Calculated properties

LiBaP in P4/nmm, no. 129 by DFT (PBEsol) -> stiffness matrix element C44 19.38 GPa, VRH Poisson's ratio 0.247, isotropic aggregate V_P 4.180 km s⁻¹, polycrystalline shear wave velocity 2.423 km s⁻¹, elastic Debye temperature θ_D 279.0 K
Rh5CuAl4 in P4/mmm, no. 123 by PET-OMat-S (machine-learned potential) -> stiffness matrix element C44 106.6 GPa, VRH Poisson's ratio 0.282, isotropic aggregate V_P 6.100 km s⁻¹, polycrystalline shear wave velocity 3.362 km s⁻¹, elastic Debye temperature θ_D 469.3 K
Mg3BN3 in P4/mmm by PET-MAD-S 1.6 (machine-learned potential) -> stiffness matrix element C44 18.06 GPa, VRH Poisson's ratio 0.315, isotropic aggregate V_P 8.150 km s⁻¹, polycrystalline shear wave velocity 4.238 km s⁻¹, elastic Debye temperature θ_D 640.8 K
Ga2B6N5P3 in P3m1 by PET-OMat-S (machine-learned potential) -> stiffness matrix element C44 84.44 GPa, VRH Poisson's ratio 0.272, isotropic aggregate V_P 9.163 km s⁻¹, polycrystalline shear wave velocity 5.126 km s⁻¹, elastic Debye temperature θ_D 799.3 K
Pd2AgCu3 in P4/mmm, no. 123 by PET-OMAD-S (machine-learned potential) -> stiffness matrix element C44 97.53 GPa, VRH Poisson's ratio 0.390
InGa3Sb4 in P-4m2, no. 115 by DFT (PBEsol) -> stiffness matrix element C44 32.68 GPa, VRH Poisson's ratio 0.274, theoretical Vickers hardness (H_v, empirical model) 3.912 GPa, isotropic aggregate V_P 3.852 km s⁻¹, polycrystalline shear wave velocity 2.150 km s⁻¹, elastic Debye temperature θ_D 229.3 K
LaCuBi2 in P4/nmm by hybrid DFT (HSE06) -> stiffness matrix element C44 28.80 GPa, VRH Poisson's ratio 0.294, isotropic aggregate V_P 3.223 km s⁻¹, polycrystalline shear wave velocity 1.742 km s⁻¹, elastic Debye temperature θ_D 193.7 K
Pb3ZnS4 in P4/mmm, no. 123 by PET-OMat-S (machine-learned potential) -> stiffness matrix element C44 11.72 GPa, VRH Poisson's ratio 0.289, isotropic aggregate V_P 3.313 km s⁻¹, polycrystalline shear wave velocity 1.805 km s⁻¹, elastic Debye temperature θ_D 204.5 K
Hg8S3Se5 in R3m, no. 160 by Stillinger-Weber (force field) -> stiffness matrix element C44 18.57 GPa, VRH Poisson's ratio 0.340, isotropic aggregate V_P 3.243 km s⁻¹, polycrystalline shear wave velocity 1.598 km s⁻¹, elastic Debye temperature θ_D 178.2 K
LaRuZnB2 in I-4m2 by PET-OMat-S (machine-learned potential) -> stiffness matrix element C44 55.23 GPa, VRH Poisson's ratio 0.281, isotropic aggregate V_P 5.141 km s⁻¹, polycrystalline shear wave velocity 2.839 km s⁻¹, elastic Debye temperature θ_D 380.8 K
LaZnGa3 in I-4m2, no. 119 by MACE-MPA-0 (machine-learned potential) -> stiffness matrix element C44 34.14 GPa, VRH Poisson's ratio 0.284, isotropic aggregate V_P 4.104 km s⁻¹, polycrystalline shear wave velocity 2.255 km s⁻¹, elastic Debye temperature θ_D 274.8 K
Ti4IrAu in P4/mmm by DFT (PBEsol) -> stiffness matrix element C44 107.2 GPa, VRH Poisson's ratio 0.310, isotropic aggregate V_P 5.106 km s⁻¹, polycrystalline shear wave velocity 2.681 km s⁻¹, elastic Debye temperature θ_D 355.9 K
BaIn2P2 in R-3m, no. 166 by PET-OMat-S (machine-learned potential) -> stiffness matrix element C44 31.80 GPa, VRH Poisson's ratio 0.230, isotropic aggregate V_P 4.161 km s⁻¹, polycrystalline shear wave velocity 2.466 km s⁻¹, elastic Debye temperature θ_D 265.4 K
Ta3W2Ti in P3m1, no. 156 by PET-MAD-S 1.6 (machine-learned potential) -> stiffness matrix element C44 43.70 GPa, VRH Poisson's ratio 0.368, isotropic aggregate V_P 3.825 km s⁻¹, polycrystalline shear wave velocity 1.749 km s⁻¹, elastic Debye temperature θ_D 228.2 K
V3C2Si in P63/mmc, no. 194 by PET-MAD-S 1.6 (machine-learned potential) -> stiffness matrix element C44 154.5 GPa, VRH Poisson's ratio 0.231, isotropic aggregate V_P 8.602 km s⁻¹, polycrystalline shear wave velocity 5.090 km s⁻¹, elastic Debye temperature θ_D 766.9 K
Lu2S in P63mc, no. 186 by SevenNet-l3i5 (machine-learned potential) -> stiffness matrix element C44 40.38 GPa, VRH Poisson's ratio 0.290, isotropic aggregate V_P 3.545 km s⁻¹, polycrystalline shear wave velocity 1.927 km s⁻¹, elastic Debye temperature θ_D 223.0 K